DFT results

Formula & Case & Method & Remark & Ground-state intrinsic atomic orbital charge q$_{IAO}$ of Si [e] \\
\hline
Si(001)–SiO$_2$ interface model 2 & Si atom (bonded to 1 H at 1.55 Å, 1 O at 1.73 Å and 3 Si at 2.40 to 2.52 Å; bonded to the added H; 2.0 Å into the Si from the interface) at interstitial H (charge -1; 2.5 Å into the Si from the interface) in a stack & HSE06 hybrid DFT & one small model of the interface & 0.52 \\
model 3 of SiO$_2$ on polar 4H-SiC surfaces & Si atom (bonded to 4 C at 1.80 to 1.92 Å; 1.8 Å from the defect's centre; 1.3 Å into the 4H-SiC from the interface at the C face (000-1) of 4H-SiC) at a C dangling bond (backed by three Si) (charge -1; 0.7 Å into the 4H-SiC from the interface at the C face (000-1) of 4H-SiC) in a stack & HSE06 hybrid DFT & one small model of the interface & 1.05 \\
HfO2/SiO2 on Si(001) & Si atom (bonded to 4 O at 1.62 to 1.64 Å; 1.8 Å into the amorphous SiO2 from the Si/SiO2 interface at the channel's upper face) in a stack & HSE06 hybrid DFT & one small model of the interface & 1.83 \\